{"compound": "O interstitial at the Σ3 (111)[1-10] symmetric tilt grain boundary in CsCl-type RuAl", "system": "area per solute atom of 0.62 nm²", "method": "r²SCAN", "remark": "not checked against measurements", "segregation energy for the energetically preferred site, interstitial solute in bulk RuAl as reference (negative = stable segregation) [eV]": -0.62}
{"compound": "interstitial O at the coincidence interface of RuAl(110) with Ti-terminated TiN(111)", "system": "one solute atom per 1.64 nm², matched at 13:21 surface cells, rotated by 11.3°, TiN strained by 1.7% and -1.2%", "method": "RPBE", "remark": "not checked against measurements; an idealized interface, with no sites tried inside the TiN", "segregation energy for the energetically preferred site, interstitial solute in bulk RuAl as reference (negative = stable segregation) [eV]": -2.27}